α-cristobalite SiO2(101) with 4.9 single silanols per nm², reaction O-SiMe3* + Si2Cl6 → O-Si(SiCl3)Cl2* + SiMe3Cl (inhibitor's displacement; following O-H* + SiMe3(NMe2) → O-SiMe3* + HNMe2; the grafted Si is bonded to one O of the surface; SiCl3 = trichlorosilyl), 1.63 nm² cell
functional: r2SCAN+rVV10
qB(reacting O, TS): -1.65 e
qB(reacting Cl, TS): -0.73 e